First-principles data

crystal; symmetry; system; method; remark; result
ordered Ba₀.₅Ca₀.₅O₂; Cmmm, No. 65; -; r2SCAN meta-GGA; -; "mean electronic dielectric constant ε_∞ 3.310; static refractive index n(0) averaged over directions 1.819"
Y₂C₃N₆; C2/m, No. 12; -; DFT (PBEsol); -; "mean electronic dielectric constant ε_∞ 4.645; static refractive index n(0) averaged over directions 2.155"
calcium nitride fluoride; Fd3̄m, No. 227; -; r²SCAN+D3(BJ)-ATM; -; "mean electronic dielectric constant ε_∞ 4.033; static refractive index n(0) averaged over directions 2.008; birefringence (n_e − n_o) 0.000"
zincblende magnesium telluride; -; +4.5% shear strain between [001] and [110]; DFT-LDA; -; "mean electronic dielectric constant ε_∞ 5.672; static refractive index n(0) averaged over directions 2.382"
scandium sesquisulfide; C2/m, No. 12; -0.75% uniaxial strain along [010]; DFT (PBEsol); doubtful; "mean electronic dielectric constant ε_∞ 8.527; static refractive index n(0) averaged over directions 2.920"
Rb₂ZrCl₂Br₄; C2/m, No. 12; +2% uniaxial strain along [010]; DFT (PBEsol); -; "mean electronic dielectric constant ε_∞ 3.452; static refractive index n(0) averaged over directions 1.858"
ordered Cd₀.₂Zn₀.₈Te; P3m1, No. 156; +1% biaxial strain in the (0001) plane; DFT (PBEsol); doubtful; "mean electronic dielectric constant ε_∞ 8.841; static refractive index n(0) averaged over directions 2.973"
Rb₂CdSnBr₆; R3, No. 146; -; r2SCAN meta-GGA; -; "mean electronic dielectric constant ε_∞ 4.053; static refractive index n(0) averaged over directions 2.013"
SbGaS₃; R3c, No. 161; -; DFT (PBEsol); doubtful; "mean electronic dielectric constant ε_∞ 14.04; static refractive index n(0) averaged over directions 3.747"
ordered NaMgSb₀.₅P₀.₅; P4mm, No. 99; 1 + 1 superlattice; DFT (PBEsol); doubtful; "mean electronic dielectric constant ε_∞ 8.408; static refractive index n(0) averaged over directions 2.900"
Y₃TaO₇; Cmcm, No. 63; -; r²SCAN+D3(BJ); -; "mean electronic dielectric constant ε_∞ 4.243; static refractive index n(0) averaged over directions 2.060"
Li₂AcAlTe₃S; Cm, No. 8; -; r2SCAN meta-GGA; -; "mean electronic dielectric constant ε_∞ 6.411; static refractive index n(0) averaged over directions 2.532"